Calculations on ScNi4Si(201) in Cmmm (spin-unpolarized) with r²SCAN yield a work function φ of 4.55 eV.
Calculations on Zr5Bi3(10-10) in P6_3/mcm with r2SCAN+rVV10 yield a work function φ of 4.02 eV.
With r²SCAN, we obtain for Cu6AgAu5(221) in C2/m a work function φ of 4.88 eV.
With r²SCAN, we obtain for the (011) surface of ZrNiH3 in Cmcm (no spin) a work function φ of 4.07 eV.
With r²SCAN, we obtain for WSi(101) in P4/nmm a work function φ of 4.83 eV.
With r²SCAN, we obtain for the (210) surface of Co2MnGe in Fm-3m a work function φ of 4.15 eV.
With r²SCAN, we obtain for MgAlGe(112) in Pnma a work function φ of 3.93 eV.
Calculations on the (001) surface of BiIn3Te2 in I4/mmm with r2SCAN+rVV10 yield a work function φ of 4.34 eV.